compound; space group; case; functional; result
PtAu2Zn; P4/mmm; -; MACE-MPA-0 (machine-learned potential); softest optical mode frequency at q = 0 (negative if unstable) 69.66 cm⁻¹
TiPd2; I4/mmm; -3% uniaxial strain along [001]; MEAM (force field); softest optical mode frequency at q = 0 (negative if unstable) 170.0 cm⁻¹
Ba1 Cu1 Ga2 Zn1; I-4m2; -; HSE; softest optical mode frequency at q = 0 (negative if unstable) 49.24 cm⁻¹
Se1 Sr6 Te5; C2/m; -; PET-OMAD-S (machine-learned potential); "softest optical mode frequency at q = 0 (negative if unstable) 60.38 cm⁻¹; lattice thermal conductivity (κxx + κyy + κzz)/3 at room temperature 4.962 W/m-K; isotropic average of the lattice thermal conductivity tensor at room temperature in the absence of isotopic disorder 5.045 W/m-K"
O1 Sb2 Yb4; I4/mmm; in the unit cell of Eu4Sb2O; GGA-PBEsol; softest optical mode frequency at q = 0 (negative if unstable) -50.08 cm⁻¹
Mg3Zn2STe4; Cm; -; PET-MAD-S 1.6 (machine-learned potential); softest optical mode frequency at q = 0 (negative if unstable) 44.06 cm⁻¹
Al4 As3 Ga1 P2; Imm2; -; r²SCAN; softest optical mode frequency at q = 0 (negative if unstable) 74.97 cm⁻¹
Ga1 Ge1 In1 Te3; I4mm; -; LDA; softest optical mode frequency at q = 0 (negative if unstable) -37.77 cm⁻¹